DFT results

Ba₂Bi₂O₂S₃ in C2/m, -1.5% equibiaxial strain in (100)
functional: optB88-vdW
mean atomic volume: 25.2 Å³/atom

SrCaAs₂ (strontium calcium arsenide) in P6̄m2
functional: PBEsol
mean atomic volume: 27.9 Å³/atom

Li₃Lu₂ScTe₆ (lithium lutetium scandium telluride) in P3̄1m
functional: PBEsol
mean atomic volume: 25.8 Å³/atom

Lu-Mo compound LuMo₅ in P4/mmm, uniaxial strain ε = +1% along [100]
functional: TM
mean atomic volume: 17.0 Å³/atom

Zn₂SnO₄ (zinc tin oxide) in Cmmm
functional: r2SCAN-L
mean atomic volume: 11.9 Å³/atom

PbSiAs₂ in I4̄2d
functional: MS-B86bl
mean atomic volume: 25.3 Å³/atom

Ti3Mo2Zr3C8 in P3m1
functional: PBEsol
mean atomic volume: 13.9 Å³/atom

B5N2P2As in I-4m2, -1% uniaxial strain along [001]
functional: r2SCAN
mean atomic volume: 9.6 Å³/atom